Simulation summary

gaseous AlH(OSiMe3)⁺, singlet, rearranged, cation of: hydrido(trimethylsiloxo)aluminium by ωB97X-D3(BJ) → minimum Al-H distance 1.546 angstrom, Al–O distance 1.686 angstrom
gaseous AlH(OH2)⁻, doublet, in loosely held pieces, anion of: aquahydridoaluminium by ωB97X-D3(BJ) → minimum Al-H distance 1.715 angstrom, Al–O distance 3.595 angstrom
gaseous [AlH3]2 by PBE0-D3(BJ) → minimum Al-H distance from the central atom to a ligand 1.576 angstrom, upper end of the range of central Al to ligand H distances 1.740 angstrom, IAO atomic charge at the Al center 0.63 e, Bader partial charge on the Al centre 2.25 e, d(M···M), M = central atom 2.598 angstrom
gaseous AlH2(OSiH3)⁺, doublet, cation of: dihydrido(siloxo)aluminium by ωB97X-D3(BJ) → shortest centre–ligand Al–H bond distance 1.547 angstrom, max. central atom-ligand distance d(Al-H) 1.720 angstrom, Al–O distance 1.666 angstrom, angle H-Al-H 136 deg, smallest hydrogen–aluminum–oxygen angle 75 deg, maximum H–Al–O valence angle 149 deg
gaseous AlH2(OH2)⁻, singlet, in loosely held pieces, anion of: aquadihydridoaluminium by ωB97X-D3(BJ) → minimum Al-H distance 1.706 angstrom, Al–O distance 3.679 angstrom
gaseous AlH3(SMe2)⁺, doublet, cation of: (dimethyl sulfide)trihydridoaluminium by ωB97X-D3(BJ) → shortest centre–ligand Al–H bond distance 1.555 angstrom, max. central atom-ligand distance d(Al-H) 1.672 angstrom, Al–S distance 2.312 angstrom, smallest hydrogen–aluminum–hydrogen angle 53 deg, max. bond angle H-Al-H 132 deg, smallest hydrogen–aluminum–sulfur angle 105 deg
gaseous AlH3(C2H4)⁺, doublet, rearranged, cation of: (ethylene)trihydridoaluminium by ωB97X-D3(BJ) → minimum Al-H distance 1.582 angstrom, minimum Al-C distance 2.492 angstrom
gaseous AlH2(NH3)⁻, singlet, in loosely held pieces, anion of: amminedihydridoaluminium by ωB97X-D3(BJ) → minimum Al-H distance 1.696 angstrom, Al–N distance 3.085 angstrom